First-principles data

KSrVO₄ (Pnma, No. 62); DD-r2SCANH with spin-orbit coupling; difference between the lowest direct and fundamental band gaps (E_dir − E_g) in DD-r2SCANH: 0.00 eV